Simulation summary

anatase TiO2 in I41/amd, Se substituting for Ti, 1 in 10 / DFT (PBEsol) / calculated largest eigenvalue gap in the neighborhood of the Fermi level: 1.840 eV / calculated gap between the highest occupied and lowest unoccupied levels: 1.840 eV [measured: undoped TiO2 (anatase, I41/amd): band gap = 3.25 eV]
triclinic MoNCl3 (molybdenum(VI) nitride trichloride) in P-1 / HSE06 hybrid DFT / calculated largest eigenvalue gap in the neighborhood of the Fermi level: 2.699 eV / calculated gap between the highest occupied and lowest unoccupied levels: 2.699 eV
rhombohedral Sc2InGaN4 in R3m, Cd-on-In substitution, 1 in 4 / DFT (PBEsol) / calculated largest eigenvalue gap in the neighborhood of the Fermi level: 0.934 eV / calculated gap between the highest occupied and lowest unoccupied levels: 0.000 eV
triclinic In6GaP4As3 in P1, Sb-on-P substitution (site 1 of 4), 1 in 8 / HISS / calculated largest eigenvalue gap in the neighborhood of the Fermi level: 1.233 eV / calculated gap between the highest occupied and lowest unoccupied levels: 1.233 eV
tetragonal SnGe3Si6 in I-4m2 / r2SCAN+rVV10 / calculated largest eigenvalue gap in the neighborhood of the Fermi level: 0.448 eV / calculated gap between the highest occupied and lowest unoccupied levels: 0.448 eV
MgCd3S2Se2 in Fmm2 / DD-r2SCANH / calculated largest eigenvalue gap in the neighborhood of the Fermi level: 2.791 eV / calculated gap between the highest occupied and lowest unoccupied levels: 2.791 eV
Fr4IrO4 in C2/m, neutral Fr vacancy (6-fold site), 36-atom cell / HSE06 hybrid DFT (remark: not the ground state; doubtful) / calculated largest eigenvalue gap in the neighborhood of the Fermi level: 1.501 eV / total spin magnetic moment of the cell: 11 μB
triclinic MgZn5SeTe5 in P1, Hg-on-Zn substitution (site 1 of 5), 1 in 10 / DFT-LDA / calculated largest eigenvalue gap in the neighborhood of the Fermi level: 1.001 eV / calculated gap between the highest occupied and lowest unoccupied levels: 1.001 eV
monoclinic Ga2Al4P3Sb3 in Pm, neutral interstitial Cu, 48-atom cell / TM / calculated largest eigenvalue gap in the neighborhood of the Fermi level: 0.220 eV / calculated gap between the highest occupied and lowest unoccupied levels: 0.000 eV
scheelite-type lanthanum orthoarsenate, Sn-on-As substitution, 1 in 4 / r2SCANh / calculated largest eigenvalue gap in the neighborhood of the Fermi level: 4.924 eV / calculated gap between the highest occupied and lowest unoccupied levels: 0.000 eV / total spin magnetic moment of the cell: 1 μB / maximum spin magnetic moment on a single atom: 0.164 μB
rhombohedral SrIn2P2 in R-3m, Cd-on-In substitution, 1 in 14 / EV93 / calculated largest eigenvalue gap in the neighborhood of the Fermi level: 0.601 eV / calculated gap between the highest occupied and lowest unoccupied levels: 0.000 eV
2H-barium nickel trioxide, Cu-on-Ni substitution, 1 in 6 / HSE06 hybrid DFT (remark: doubtful) / calculated largest eigenvalue gap in the neighborhood of the Fermi level: 1.112 eV
tetragonal In4AlP4Sb in I-4m2 / HSE06 hybrid DFT / calculated largest eigenvalue gap in the neighborhood of the Fermi level: 0.966 eV / calculated gap between the highest occupied and lowest unoccupied levels: 0.966 eV
sinoite (disilicon dinitride oxide), Mn-on-Si substitution, 1 in 16 / mBEEF (remark: doubtful) / calculated largest eigenvalue gap in the neighborhood of the Fermi level: 2.139 eV
trigonal CsSrBiBr6 in P312, neutral Br-site vacancy, 27-atom cell / HSE06 hybrid DFT / calculated largest eigenvalue gap in the neighborhood of the Fermi level: 1.910 eV / calculated gap between the highest occupied and lowest unoccupied levels: 1.802 eV / total spin magnetic moment of the cell: 1 μB / maximum spin magnetic moment on a single atom: 0.439 μB
K2HfPoO6 in Fm-3m, neutral K vacancy, 30-atom cell / HSE06 hybrid DFT / calculated largest eigenvalue gap in the neighborhood of the Fermi level: 2.643 eV / calculated gap between the highest occupied and lowest unoccupied levels: 0.000 eV